{"compound": "NbB2", "space_group": "P6/mmm", "system": "F trapped at a vacancy of B", "method": "PBEsol on rescaled r2SCAN geometries", "remark": "not checked against measurements; the real crystal is probably full of vacancies, unlike this ideal one", "log10 of the vacancies per host atom needed to trap half of the F (100 °C)": -31.5, "log10 of the vacancies per host atom needed to trap half of the F (400 °C)": -17.9, "log10 of the vacancies per host atom needed to trap half of the F (800 °C)": -11.6}
{"compound": "IrSi", "space_group": "Pnma, No. 62", "system": "V_Si–F complex", "method": "RPBE on rescaled r2SCAN geometries", "remark": "not checked against measurements", "log10 of the vacancies per host atom needed to trap half of the F (100 °C)": -28.9, "log10 of the vacancies per host atom needed to trap half of the F (400 °C)": -16.4, "log10 of the vacancies per host atom needed to trap half of the F (800 °C)": -10.6}